alamosite (lead metasilicate); DFT (PBEsol); average distance from the Pb site to its first coordination shell: 2.380 Å